{"formula": "Al₄InN₂Sb₃", "sg": "R3m, rhombohedral", "xc": "SOGGA11", "remark": "doubtful", "electronic DOS in a window of about ±0.2 eV centered on the Fermi energy [states/eV per atom]": 0.306}
{"formula": "CoNiAgIr", "sg": "Pmm2", "case": "+1% uniaxial strain along [010], other dimensions held", "xc": "HSE06", "electronic DOS in a window of about ±0.2 eV centered on the Fermi energy [states/eV per atom]": 0.334, "degree of spin polarisation around E_F [%]": -16.46, "highest spin magnetic moment among all atomic sites [μ_B]": 2.353, "E_strain [meV atom⁻¹]": 1.286, "stress along the uniaxial loading direction (positive for tension) [GPa]": 2.889}
{"formula": "Ir₆RuTi", "sg": "P4/mmm, tetragonal", "xc": "LDA (VWN)", "electronic DOS in a window of about ±0.2 eV centered on the Fermi energy [states/eV per atom]": 0.844}
{"formula": "HfGe2", "sg": "Cmcm", "case": "-2% uniaxial strain along [001]", "xc": "r²SCAN", "electronic DOS in a window of about ±0.2 eV centered on the Fermi energy [states/eV per atom]": 0.281, "E_strain [meV atom⁻¹]": 4.432, "stress along the uniaxial loading direction (positive for tension) [GPa]": -3.904}
{"formula": "In₃CuLa₄", "sg": "Pmm2, orthorhombic", "case": "uniaxial strain ∥ [010]: -0.5%", "xc": "PBEsol", "electronic DOS in a window of about ±0.2 eV centered on the Fermi energy [states/eV per atom]": 1.064, "E_strain [meV atom⁻¹]": 0.064, "stress along the uniaxial loading direction (positive for tension) [GPa]": -0.125}
{"formula": "AuRhZr₂", "sg": "P4/mmm, tetragonal", "xc": "LDA", "electronic DOS in a window of about ±0.2 eV centered on the Fermi energy [states/eV per atom]": 0.953, "mean magnitude of the group velocity on the Fermi surface [10⁵ m/s]": 4.753}
{"formula": "hexagonal InNi₃", "case": "uniaxial strain ∥ [11̄00]: -1.6%", "xc": "HISS", "remark": "doubtful: the cell isn't fully relaxed", "electronic DOS in a window of about ±0.2 eV centered on the Fermi energy [states/eV per atom]": 0.249, "degree of spin polarisation around E_F [%]": -6.20, "highest spin magnetic moment among all atomic sites [μ_B]": 1.001, "E_strain [meV atom⁻¹]": -2.987, "stress along the uniaxial loading direction (positive for tension) [GPa]": 2.676}
{"formula": "CaPdAlSi2", "sg": "I-4m2", "xc": "LAK", "electronic DOS in a window of about ±0.2 eV centered on the Fermi energy [states/eV per atom]": 0.206}
{"formula": "AlTa₂C", "sg": "R3m, rhombohedral", "case": "keeping the V₂AlC lattice", "xc": "SCAN", "electronic DOS in a window of about ±0.2 eV centered on the Fermi energy [states/eV per atom]": 0.227, "mean magnitude of the group velocity on the Fermi surface [10⁵ m/s]": 7.388}
{"formula": "ordered Ta₀.₅Nb₀.₅W₀.₅Mo₀.₅", "sg": "I4/mmm, tetragonal", "case": "(001) biaxial strain, ε = -1.5%", "xc": "PBEsol", "electronic DOS in a window of about ±0.2 eV centered on the Fermi energy [states/eV per atom]": 0.581, "E_strain [meV atom⁻¹]": 10.58, "average in-plane stress (tensile positive) [GPa]": -6.786}
{"formula": "InCuHf₂", "sg": "P4/mmm, tetragonal", "xc": "r²SCAN", "electronic DOS in a window of about ±0.2 eV centered on the Fermi energy [states/eV per atom]": 0.637, "mean magnitude of the group velocity on the Fermi surface [10⁵ m/s]": 3.289, "Drude plasma energy ħω_p averaged over directions [eV]": 3.617, "in-plane Drude plasma frequency [eV]": 3.776, "c-axis Drude plasma frequency [eV]": 3.275, "direction-averaged resistivity scaling figure of merit (ρ_0λ) [10⁻¹⁶ Ω m²]": 16.35}
{"formula": "MoTa", "sg": "Fd3̄m, cubic", "xc": "WC", "electronic DOS in a window of about ±0.2 eV centered on the Fermi energy [states/eV per atom]": 0.715, "mean magnitude of the group velocity on the Fermi surface [10⁵ m/s]": 6.735}
{"formula": "Ru₂MoTi", "sg": "Cmcm, orthorhombic", "case": "keeping the TiTaRu₂ lattice", "xc": "HSE06", "electronic DOS in a window of about ±0.2 eV centered on the Fermi energy [states/eV per atom]": 0.613}
{"formula": "AlIn₂P₂Sb", "sg": "P3m1, trigonal", "case": "keeping the In₂GaP₂Sb lattice", "xc": "vdW-DF-cx", "electronic DOS in a window of about ±0.2 eV centered on the Fermi energy [states/eV per atom]": 0.050}
{"formula": "Ba2ScTiO6", "sg": "Fm-3m", "case": "on the lattice of Ba2ScSnO6", "xc": "HISS", "electronic DOS in a window of about ±0.2 eV centered on the Fermi energy [states/eV per atom]": 0.525}
{"formula": "RhCu", "sg": "P4/nmm", "xc": "MN12-SX", "remark": "doubtful: the k-mesh, or the interpolation on it, may be too coarse", "electronic DOS in a window of about ±0.2 eV centered on the Fermi energy [states/eV per atom]": 0.376, "mean magnitude of the group velocity on the Fermi surface [10⁵ m/s]": 6.620}